Calculated properties

crystal	symmetry	case	theory	remark	result
Mg2RhGa	P63/mmc	Pb substituting for Ga, 1 in 8	r²SCAN	-	lattice constant a 4.360 Å; lattice constant c 8.657 Å; mean distance from the doped site to its 3 nearest neighbours 2.647 Å; change in volume per atom 1.856 %
cubic MgO<sub>2</sub>	Pa-3, #205	Bi replacing Mg, 1 in 16	PBEsol	-	calculated gap between filled and empty levels 1.073 eV
Ga7Al3	C2/m	(110) surface, 7.7 Å film	r²SCAN	-	work function 4.50 eV
monoclinic InSbSTe<sub>2</sub>	Pm, #6	freestanding sheet, 1 layer	rVV10	-	hole mass (harmonic mean over directions) 0.388 m_e
ordered In$_{0.5}$Ga$_{0.5}$AlO$_3$(001) slab	C2/c, monoclinic	5.2 Å thick	HSE06	-	mean distance to the nearest neighbour 1.827 Å; distance between the film's outermost nuclei 4.189 Å; shortest distance between two atoms 1.737 Å
monoclinic Y<sub>4</sub>Ni<sub>2</sub>Si<sub>3</sub>Ge	Cm, #8	-	rVV10	doubtful: it includes the strain energy of another functional's geometry	energy of mixing from Y2NiSi2 and Y2NiGe2 in the C2/m structure 2.987 meV/atom
chalcopyrite CdGeAs2	I-42d	Si substituting for As, 1 in 16	rev-vdW-DF2	-	substitution energy 1.12 eV
tetragonal Zr<sub>4</sub>RhCo	I422, #97	neutral B in an interstitial position, 24-atom cell, from the pure elements	HSE06	doubtful: it includes the strain energy of another functional's geometry	formation energy -0.39 eV